First-principles data

According to harmonic transition-state theory on RPBE//rev-vdW-DF2, MoOCl3* → MoOCl2* + Cl* on Mo(110) already carrying 10.7 × 10¹⁴ Si adatoms/cm² (lateral cell area: 1.12 nm²) (remark: the surface itself rearranges; may be too fast, as any rise to the separated fragments isn't counted) has a log₁₀ of the forward rate constant k_f (s⁻¹) at 200 °C of 13.0, a log₁₀ of the forward rate constant k_f (s⁻¹) at 300 °C of 13.1 and a log₁₀ of the forward rate constant k_f (s⁻¹) at 400 °C of 13.1.